Within HSE06-D3(BJ)//r2SCAN+rVV10, the reaction MoCl5 → MoCl4* + Cl* at a full inhibitor layer of ethanol (bound by EtOH + OH* → C2H5O* + H2O; 5.9 per nm²) on amorphous HfO2 with 6.7×10¹⁴ OH/cm² (slab cell with a surface area of 1.19 nm²) (remark: not checked against measurements; from a constrained structure, not a true saddle; one patch of a glass that a learned potential made) is found to have a transition-state energy (relative to the separated reactants) of 0.24 eV and a shift of the transition-state energy by the inhibitor (inhibited less uninhibited surface, each at its best site) of 3.14 eV.
The reaction O-H* + Hf(NEtMe)4 → O-Hf(NEtMe)3* + HNEtMe (Hf(NEtMe)4 = tetrakis(ethylmethylamido)hafnium) at a full inhibitor layer of bis(dimethylamino)dimethylsilane (bound by SiMe2(NMe2)2 + H* → SiC4H12N* + C2H7N; 2.1 per nm²) on amorphous SiO2 with 4.1×10¹⁴ OH/cm² (slab cell with a surface area of 1.45 nm²) was studied in r2SCAN+rVV10 (remark: not checked against measurements; from a constrained structure, not a true saddle; one patch of a glass that a learned potential made; the slab has a lower form), where its transition-state energy (relative to the separated reactants) equals 0.04 eV and its activation barrier (from the adsorbed state) equals 0.83 eV.
The reaction RuCpEt(CO)2 → Ru(C5H5)Et(CO)* + CO* (RuCpEt(CO)2 = dicarbonyl(cyclopentadienyl)(ethyl)ruthenium) at a full inhibitor layer of aniline (bound by aniline → C6H6N* + ½ H2; 1.9 per nm²), less one molecule per cell, on clean Ru(0001) (slab cell with a surface area of 1.57 nm²) was studied in r2SCAN+rVV10 (remark: not checked against measurements), where its transition-state energy (relative to the separated reactants) equals -3.02 eV, its activation barrier (from the adsorbed state) equals 0.18 eV, its shift of the transition-state energy by the inhibitor (inhibited less uninhibited surface, each at its best site) equals 0.15 eV and its reaction energy (from the separated reactants to the adsorbed products) equals -3.57 eV.
The etch step (*Si)3SiBr + Br(g) → (*Si)2SiBr2 + *Si• (Br• breaking the Si-Si back bond) on Si(111) with one Br on each top Si atom (A = 1.15 nm² per surface cell) was studied in r2SCAN+rVV10 (remark: this method missed its lab check on barriers; a higher saddle may lie on the way; a lower path may exist; its electronic state is in doubt; semilocal DFT tends to lower or remove radicals' barriers; the saddle covers only part of the step; without the halogen atom's spin-orbit coupling), where its transition-state energy (relative to the separated reactants) equals 2.21 eV.
The reaction Si-Si + H2 → Si-H + H-Si of one molecule with one Si-Si bond in silicon (amorphous, hydrogenated, 10 at.% H, cell formula H12Si108) (for a typical Si–Si bond of 2.36 Å, with 4 Si neighbors on the attacked atom and 4 on the leaving atom, whose other bonds make angles of 88°, 102° and 111° with this bond) was studied in rev-vdW-DF2 on r2SCAN+rVV10 geometries (remark: barely checked against measurements; a learned potential made the glass; other bonds change too; some cells of the glass have a lower form; probably about 0.2 eV too low, to judge by coupled cluster on molecules), where its transition-state energy (relative to the free gas and the empty glass) equals 1.90 eV.
The reaction Ru(chd)(CO)3 → Ru(chd)(CO)2* + CO* (with further changes of bonds; Ru(chd)(CO)3 = tricarbonyl(1,3-cyclohexadiene)ruthenium) on bare C54-TiSi2(001) slab (slab cell with a surface area of 1.57 nm²) was studied in r2SCAN+rVV10 (remark: this method missed its lab check on barriers; other bonds change too; the slab has a lower form), where its transition-state energy (relative to the separated reactants) equals -2.48 eV.
Within optB88-vdW//r2SCAN+rVV10, the reaction Cu(hfac)2 → Cu(hfac)* + hfac* (Cu(hfac)2 = bis(hexafluoroacetylacetonato)copper) on bare Cu(111) (1.48 nm² cell) (remark: r2SCAN+rVV10 missed its lab check on barriers) is found to have a transition-state energy (relative to the separated reactants) of -1.75 eV and a largest barrier from a minimum on the path itself of 0.16 eV.
Within rev-vdW-DF2 on r2SCAN+rVV10 geometries, the reaction Mg-O + H2O → Mg-OH + H-O of one molecule with one Mg-O bond in MgSiO3 glass (one representative scissile bond (1.99 Å), attacked Mg centre bound to 5 O, leaving-group O bound to 1 Si and 2 Mg at 121° and 145° to the scissile bond) (remark: barely checked against measurements; a learned potential made the glass; other bonds change too; probably about 0.2 eV too low, to judge by coupled cluster on molecules; the search is unsure in glasses with a metal; the attacked bond doesn't fully break; the product is barely a minimum) is found to have a transition-state energy (relative to the free gas and the empty glass) of 0.64 eV.
Within optB88-vdW//r2SCAN+rVV10, the reaction N-H* + MoO2Cl2 → N-MoO2Cl* + HCl at a full inhibitor layer of 1,2,4-triazole (bound by triazole + NH2* → C2H2N3* + NH3; 3.4 per nm²), less one molecule per cell, on amorphous Si3N4 with 4.3 NH2 and 4.3 NH per nm² (1.16 nm² cell) (remark: not checked against measurements; its edge-sharing tetrahedra may be unusually reactive; one patch of a glass that a learned potential made; the slab has a lower form) is found to have a transition-state energy (relative to the separated reactants) of 0.26 eV, an activation barrier (from the adsorbed state) of 1.69 eV, a reaction energy (from the separated reactants to the adsorbed products) of 0.11 eV and a reaction energy (from the separated reactants to the separated products) of 0.41 eV.
The reaction Si-N + CH3OH → Si-OCH3 + H-N of one molecule with one Si-N bond in hydrogenated amorphous silicon carbonitride (SiCN:H) with 39% H (modelled as Si36N22C28H54) (lowest found in a search over such bonds) was studied in r2SCAN+rVV10 (remark: barely checked against measurements; the glass is a bond-switching model; probably about 0.2 eV too low, to judge by coupled cluster on molecules; the attacked bond doesn't fully break), where its transition-state energy (relative to the free gas and the empty glass) equals 0.34 eV.
The reaction Mo(PhEt)2 → C16H19Mo* + H* (by C-H scission; Mo(PhEt)2 = bis(ethylbenzene)molybdenum) on clean W(110) (slab cell with a surface area of 1.13 nm²) was studied in rev-vdW-DF2//r2SCAN+rVV10 (remark: r2SCAN+rVV10 missed its lab check on barriers; a structure isn't fully relaxed; crowded by its periodic images), where its transition-state energy (relative to the separated reactants) equals -3.25 eV.
Within HSE06-D3(BJ)//r2SCAN+rVV10, the reaction MoO2Cl2 → MoO2Cl* + Cl* at a full inhibitor layer of aniline (bound by aniline → aniline*; 0.9 per nm²) on a-Al2O3 with 7.2 F/nm² (slab cell with a surface area of 1.11 nm²) (remark: not checked against measurements; from a constrained structure, not a true saddle; one patch of a glass that a learned potential made; the constraint may raise the top; the slab has a lower form) is found to have a transition-state energy (relative to the separated reactants) of -0.46 eV and an activation barrier (from the adsorbed state) of 0.63 eV.
Within RPBE//r2SCAN+rVV10, the reaction O-H* + MoOCl4 → O-MoOCl3* + HCl on O-covered TiN(111) (1 ML O in the sites the next N layer would occupy), 1/3 of the O carrying H (slab cell with a surface area of 0.93 nm²) (remark: r2SCAN+rVV10 missed its lab check on barriers; a lower path may exist) is found to have a transition-state energy (relative to the separated reactants) of 0.22 eV.
The reaction O-Zr(C5H5)(NMe2)2* + O3 → O-Zr(NMe2)2(C5H5O3)* (oxidant's insertion; following O-H* + ZrCp(NMe2)3 → O-Zr(C5H5)(NMe2)2* + HNMe2; the grafted Zr is bonded to two O of the surface) on hydroxylated monoclinic-phase ZrO2 (-111), bridging OH site density 4.5 per nm² (lateral cell area of 1.33 nm²) was studied in RPBE//r2SCAN+rVV10 (remark: not checked against measurements; a higher saddle may lie on the way; one determinant describes ozone poorly), where its transition-state energy (relative to the separated reactants) equals 0.43 eV and its reverse barrier equals 0.81 eV.
The reaction Si-N + NH3 → Si-NH2 + H-N of one molecule with one Si-N bond in Si-rich a-SiN:H with 13 at.% H (Si52N56H16 model) (at one 1.75 Å bond picked for a low transition state, with the attacked Si bonded to 3 N and 1 Si, and the leaving N to 1 H and 2 Si at angles of 109° and 123° to the bond) was studied in r2SCAN on r2SCAN+rVV10 geometries (remark: barely checked against measurements; the glass is a bond-switching model; probably about 0.2 eV too low, to judge by coupled cluster on molecules; the attacked bond doesn't fully break), where its transition-state energy (relative to the free gas and the empty glass) equals 0.54 eV and its activation barrier (from the molecule's lowest state beside the bond) equals 1.21 eV.
The reaction HfCp(OMe)3 → Hf(C5H5)(OMe)2* + OMe* (HfCp(OMe)3 = (cyclopentadienyl)trimethoxohafnium) on wurtzite CoO(0001) with 5.7 bridging OH per nm² (a model of cobalt's native oxide) (1.40 nm² cell) was studied in HSE06-D3(BJ)//r2SCAN+rVV10 (remark: r2SCAN+rVV10 missed its lab check on barriers; other bonds change too; the saddle may be that of another motion), where its transition-state energy (relative to the separated reactants) equals -1.65 eV.
The reaction Mo(CO)6 → Mo(CO)5* + CO* at a full inhibitor layer of HCOOH (bound by HCOOH → CHO2* + ½ H2; 7.2 per nm²), less one molecule per cell, on clean Mo(110) (slab cell with a surface area of 1.54 nm²) was studied in r2SCAN+rVV10 (remark: not checked against measurements; the inhibitors move aside, over an unknown barrier; the top may be a constrained point on the way into the layer), where its transition-state energy (relative to the separated reactants) equals 0.82 eV and its shift of the transition-state energy by the inhibitor (inhibited less uninhibited surface, each at its best site) equals 6.14 eV.
The reaction Ru(tmm)(CO)3 → Ru(tmm)(CO)2* + CO (Ru(tmm)(CO)3 = tricarbonyl(trimethylenemethane)ruthenium) at a full inhibitor layer of acetic acid (bound by AcOH + OH* → C2H3O2* + H2O; 4.1 per nm²) on amorphous TiO2 with 4.1×10¹⁴ OH/cm² (slab cell with a surface area of 1.46 nm²) was studied in r2SCAN+rVV10 (remark: not checked against measurements; an unconfirmed saddle; one patch of a glass that a learned potential made), where its transition-state energy (relative to the separated reactants) equals 1.15 eV, its activation barrier (from the adsorbed state) equals 1.94 eV and its shift of the transition-state energy by the inhibitor (inhibited less uninhibited surface, each at its best site) equals 0.17 eV.
Within r2SCAN+rVV10, the reaction O-[C3H9Si]* + Ru(EtCp)2 → O-Ru(EtCp)* + [C3H9Si]EtCp (Ru(EtCp)2 = bis(ethylcyclopentadienyl)ruthenium) at a full inhibitor layer of (dimethylamino)trimethylsilane (bound by SiMe3(NMe2) + H* → SiC3H9* + C2H7N; 2.8 per nm²), less one molecule per cell, on Cu2O(100) with 5.6 bridging OH per nm² (a model of copper's native oxide) (1.43 nm² cell) (remark: not checked against measurements; from a constrained structure, not a true saddle) is found to have a transition-state energy (relative to the separated reactants) of 4.24 eV and an activation barrier (from the adsorbed state) of 5.11 eV.